First-principles data

crystal	symmetry	theory	static dielectric constant
Li2AcInSe3S	Cm, No. 8	r²SCAN	14.8